Within r²SCAN + T-matrix and Boltzmann transport, hafnium substituting for silicon in zinc-blende GeSi (ordered cell, neutral defect) (remark: this method missed its lab check; the real, disordered material conducts heat much less well) is found to have a threshold defect concentration (10% decrease in lattice thermal conductivity κ_lat, 300 K) of 4.3e+17 cm^-3 and a threshold defect concentration (50% decrease in lattice thermal conductivity κ_lat, 300 K) of 1.4e+19 cm^-3.
Within HSE06 (partly with r²SCAN force constants) + T-matrix and Boltzmann transport, Sc on C's site in 3C-SiC (F-43m) (charge +1, Sc relaxed off the site, like an interstitial beside a vacancy, no free-carrier scattering) (remark: the same calculation in r2SCAN missed its lab check on dopants that give free carriers; the defect's scattering is probably a little low; may not be converged in the phonon mesh; from a small supercell, whose images affect the defect strongly) is found to have a threshold defect concentration (10% decrease in lattice thermal conductivity κ_lat, 300 K) of 2.4e+18 cm^-3 and a threshold defect concentration (50% decrease in lattice thermal conductivity κ_lat, 300 K) of 4e+19 cm^-3.
The iron interstitial in rhombohedral ZnInGaO₄ (R3m) (ordered host, defect charge +3, spin moment 5 μ_B per defect, carrier scattering of phonons omitted, direction-averaged) was studied in HSE06 (partly with r²SCAN force constants) + T-matrix and Boltzmann transport (remark: the same calculation in r2SCAN missed its lab check on dopants that give free carriers; the defect's scattering is probably a little low; leaves out scattering by the defect's spin or reorientation; the real, disordered material conducts heat much less well), where its threshold defect concentration (10% decrease in lattice thermal conductivity κ_lat, 300 K) equals 1.2e+19 cm^-3 and its threshold defect concentration (50% decrease in lattice thermal conductivity κ_lat, 300 K) equals 2.7e+20 cm^-3.
The lithium interstitial in MgO (defect charge +1, carrier-phonon scattering not included) was studied in r²SCAN + T-matrix and Boltzmann transport (remark: this method missed its lab check on dopants that give free carriers; the defect's scattering is probably a little low), where its threshold defect concentration (10% decrease in lattice thermal conductivity κ_lat, 300 K) equals 3.9e+19 cm^-3 and its threshold defect concentration (50% decrease in lattice thermal conductivity κ_lat, 300 K) equals 6.3e+20 cm^-3.